First-principles data

compound & symmetry & case & functional & remark & result \\
\hline
MgO & Fm-3m & cleavage on the (110) plane, cleavage across an interplanar gap of 1.48 Å, exposing Mg and O atoms on each side & DFT-r2SCAN & - & number of broken bonds per unit area 32.1 per nm²; longitudinal elastic constant normal to the plane 367 GPa \\
gaseous HfCl(OMe)3⁻ & - & doublet, anion of: chlorotrimethoxohafnium & ωB97X-D3(BJ) & the ion is at best metastable & zero-point energy EZP 3.379 eV \\
Ru & P63/mmc & Al-H pair (Al on Ru's site and interstitial H), 96-site supercell, pair separation 2.02 Å, 4 common host neighbors, H coordinated by 5 Ru & DFT-r2SCAN & not checked against measurements & binding energy Eb (positive values indicate an attractive interaction) -0.053 eV \\
gaseous AlHMe2 & - & name: hydridodimethylaluminium (DMAH) & ωB97X-D3(BJ) & - & Al–H distance (center to ligand) 1.591 angstrom; Al–C distance (center to ligand) 1.955 angstrom; bond angle ∠(C–Al–C) 121 degrees; minimum bond angle θ(C–Al–H) 119 degrees; widest C–Al–H angle 120 degrees \\
the gas-phase reaction LaCl3(C2H4) → LaCl3 + C2H4 & - & - & PBE0-D3(BJ) & not checked against measurements & BDE at 298 K 60.3 kJ/mol; ΔS(298 K, 1 bar) for the reaction 112 J/(mol K) \\
amorphous ternary oxide containing indium and zinc in a mole ratio of 1 to 1 & - & O atom (bonded to 3 In and 1 Zn at 1.94 to 2.21 Å), quenched structure 1, no defects & HSE06 on r2SCAN geometries & such values missed their lab check; a learned potential made the glass & oxygen-17 quadrupolar coupling C_Q 1.51 MHz \\
H-terminated Si(100)-(2×1) (one H per dimer atom) & - & C atom (in C4H9O; bonded to 2 H and 2 C; one of 2 alike) of reacted butanal (turned into C4H9O (with H from the slab, on Si)), at a coverage of 0.85/nm² & r2SCAN ΔSCF on r2SCAN+rVV10 geometries & not checked against measurements; other products may be lower & core-level C 1s binding-energy shift (relative to C bonded to 2 H and 2 C in gaseous butanal, 1.52 and 1.52 Å from its heavy neighbours) -1.65 eV; initial-state part of the C 1s shift (relative to C bonded to 2 H and 2 C in gaseous butanal, 1.52 and 1.52 Å from its heavy neighbours) -0.11 eV; final-state (screening) part of the C 1s shift (relative to C bonded to 2 H and 2 C in gaseous butanal, 1.52 and 1.52 Å from its heavy neighbours) -1.54 eV \\
N_O at the 180° domain wall on (100) in polar orthorhombic ZrO2 (space group Pca2_1) & - & with the tetragonal pattern reversed and the polar layers in register, charge -1, defect at (0.25, 0.75, 0.25) of the non-polar parent's cell, 3-fold O site, one defect per 51 Å² of wall & LDA on r2SCAN+rVV10 geometries & not checked against measurements; the wall slides freely from some places; uncorrected for its images' field, which can attract the wall & defect–domain-wall binding energy (positive = attractive) 0.061 eV \\
monoclinic HfO2 & P21/c & interstitial Hf, charge +1, spin 1/2, about C1 symmetry, nucleus: O with 4 Hf at 2.11 to 2.25 Å, 3.35 Å from the atom with the most spin & DFT-HSE06 & - & l = 1 component of the spin population in the atom's PAW sphere 0.012 electrons \\
amorphous SiO2 with 4.1 OH per nm² & - & reaction O-H* + Hf(NMe2)4 → O-Hf(NMe2)3* + HNMe2 (Hf(NMe2)4 = tetrakis(dimethylamido)hafnium) at a full inhibitor layer of tris(dimethylamino)(methyl)silane (bound by SiMe(NMe2)3 + H* → SiC5H15N2* + C2H7N; 1.4 per nm²), less one molecule per cell,, 1.45 nm² cell, gas at 10 Pa & transition-state theory on ωB97M-V//r2SCAN+rVV10 & not checked against measurements; an upper limit; one patch of a glass that a learned potential made; other bonds change too; the slab has a lower form; with estimated vibrations & log10 of the site-normalized net reaction rate in s⁻¹ at 150 °C, with competing channels neglected 4.1; log10 of the site-normalized net reaction rate in s⁻¹ at 250 °C, with competing channels neglected 4.1; log10 of the site-normalized net reaction rate in s⁻¹ at 350 °C, with competing channels neglected 4.0 \\
TaC & Fm-3m & dissolved Si, rich limits set by the pure elements or spontaneous vacancies, ignoring other compounds & optB86b-vdW on r2SCAN geometries & the same calculation in r2SCAN missed its lab check & equilibrium activation energy for diffusion by the C vacancy mechanism, relative to its most stable site (Ta-rich limit) 3.88 eV; C-rich equilibrium activation enthalpy of diffusion via V_C, with its most stable site as the zero of energy 5.66 eV \\
the gas-phase dissociative electron attachment e⁻ + SiCl2(OH2) → SiCl2⁻ + H2O & - & - & B2GP-PLYP-D3(BJ)//ωB97X-D3(BJ) & not checked against measurements & thermodynamic threshold (T = 0 K) -0.74 eV \\
H_O in the TaN(001)/m-HfO2(001)/TaN(001) stack & - & at interface 1, 2.3 Å away from the last atomic plane of the electrode, bonded to 2×Hf and 1×Ta, 7.5×10¹³ cm⁻² & DFT-PBEsol & one site in one model; the defect moves or rebonds away from this site & defect-induced gain in Bader electrons of the electrode 0.67; Bader effective charge of the H atom (negative = electrons gained) -0.55 e \\
surface dissociation step CH3NH2* + * → CH3NH* + H* on Ni/Si-terminated NiSi(111) & - & - & harmonic transition-state theory on RPBE//rev-vdW-DF2 & - & base-10 logarithm of the forward reaction rate constant in s⁻¹ at 200 °C 6.0; base-10 logarithm of the forward reaction rate constant in s⁻¹ at 300 °C 7.2; base-10 logarithm of the forward reaction rate constant in s⁻¹ at 400 °C 8.1; log10 of the reverse reaction rate per site in s⁻¹ at unit coverages and 300 °C 1.8; log10 γ at 300 °C, γ = reaction probability per gas-surface collision -2.7 \\
Ga–O bond cleavage in Ga(OH)2(H2O)-OGa(OH)2(H2O) (Ga2O3 cluster model) by HO2⁻ in aqueous solution with the anion's O–O bond left intact & - & explicit solvation by 3 extra H2O, etchant conc. 1 M, alternate mechanism to the lowest found, via initial addition of the new ligand to the metal & ωB97M-V/C-PCM//B3LYP-D4 & this method missed its lab check; the metal has fewer neighbors than in many solids, so may react far more easily than its film; the metal may hold too few waters; ωB97M-V's barriers on metals are below measured ones; forms with a further bridge, which can be much lower, were left out & Gibbs free energy barrier at 25 °C (largest rise from the reactants or any preceding minimum) 50.3 kJ/mol \\
wurtzite Al0.75Sc0.25N alloyed with Ga at 16.7% of the cation sites & - & (0001) film, 0% biaxial strain, Al28Sc12Ga8N48 SQS cell, homogeneous polarization switching via the h-BN-like structure & DFT-PBEsol & the same calculation in r2SCAN+rVV10 missed its lab check; real films switch at far lower fields & intrinsic switching field from the maximum slope of the energy path, forward 25.7 MV/cm; intrinsic coercive field from the maximum slope of the switching path, backward 25.4 MV/cm \\
rutile polymorph of TiO2 & - & (100) epilayer at 25% of the pseudomorphic strain on IrO2, SG P42nm & DFT-PBEsol & not checked against measurements & softest optical mode frequency at Γ (24 atoms per cell, LO-TO splitting not included) 42 cm⁻¹; Gamma-point frequency of the top optical branch (24-atom cell, nonanalytic term omitted) 800 cm⁻¹ \\
weberite-type Ag2Te2O7 & - & r2SCAN-relaxed structure, a < c < b & r2SCAN + Boltzmann transport with a constant relaxation time & this method missed its lab check on Hall coefficients for a constant mean free path; its Fermi surface is small, so slight doping could change this greatly; it has a gap, or nearly one, in some functional, so may be no metal; so anisotropic that a polycrystal's value can lie far from the mean & ordinary RH (B ∥ a, B → 0, 295 K) -482 ×10⁻¹⁰ m³/C; low-field Hall coefficient R0 for H ∥ b at T = 295 K -420 ×10⁻¹⁰ m³/C; ordinary weak-field Hall coefficient at 295 K with the field along the c axis (negative for electron-like carriers) -371 ×10⁻¹⁰ m³/C; directional mean of the ordinary Hall coefficient for ωcτ ≪ 1 at 295 K (RH < 0 for electrons) -424 ×10⁻¹⁰ m³/C \\
an extra Mo atom in organosilicate glass (SiCOH) with CH2 as a quarter of its bridges & - & charge +3, Fermi level at mid-gap, mean over cells' lowest sites & DFT-r2SCAN & not checked against measurements; the glass is a bond-switching model & solution energy with bulk molybdenum as the reference state 9.81 eV; solution energy relative to a free Mo atom 4.20 eV \\
atomic F adsorbed on Mo(110) precovered with 7.1 C per nm² & - & 1.12 nm² cell & optB88-vdW//rev-vdW-DF2 & the same calculation in rev-vdW-DF2 missed its lab check on clean surfaces; the surface itself rearranges; the layer has a lower arrangement that the search missed; the search may have missed a lower arrangement of the layer; may include a further rebuilding of the surface & adsorbate binding energy (negative = attractive) -5.60 eV; E_ads − E_ads(clean surface), positive if weaker -0.42 eV \\
dissociation of adsorbed SiH2I into SiHI* and H* on Si-terminated NbSi2(10-12) & - & - & harmonic transition-state theory on optB88-vdW//rev-vdW-DF2 & the same calculation in rev-vdW-DF2 missed its lab check on barriers; a bond is so stretched that an adsorbate may be little more than its pieces; further bonds break past the saddle & base-10 logarithm of the forward reaction rate constant in s⁻¹ at 200 °C 10.8; base-10 logarithm of the forward reaction rate constant in s⁻¹ at 300 °C 11.2; base-10 logarithm of the forward reaction rate constant in s⁻¹ at 400 °C 11.4 \\
polar o-phase HfO2 with Ce replacing 12.5% of the cations plane by plane, in adjacent cation planes normal to its b axis & - & free of stress, Hf28Ce4O64 per cell, coherent 180° polarization switching through the tetragonal (t) phase & HSE06 on r2SCAN+rVV10 geometries & not checked against measurements & ferroelectric switching barrier 53.4 meV per formula unit \\
polar Pca2₁ phase of Hf0.5Zr0.5O2 with 3.12 cat.% Al and F on 1.56% of anion sites & - & stress-free, one Zr16Hf15AlO63F SQS, monodomain, 1 = long axis, 3 = polarization direction with fluorite as the nonpolar reference & DFT-HSE06 & not checked against measurements & piezoelectric charge coefficient (d33) -1.6 pm/V; piezoelectric charge coefficient (d31) -5.4 pm/V; piezoelectric charge coefficient (d32) -1.9 pm/V; piezoelectric charge coefficient (d15) -5.3 pm/V; piezoelectric charge coefficient (d24) 6.1 pm/V; d33,f of a substrate-clamped film along the c axis -3.42 pm/V \\
the gas-phase dissociation MoO2ClI → MoO2Cl + I & - & - & CCSD(T)//ωB97X-D3(BJ) & not checked against measurements; some of this molecule's thresholds have a large triples correction & dissociation energy at 0 K 2.85 eV \\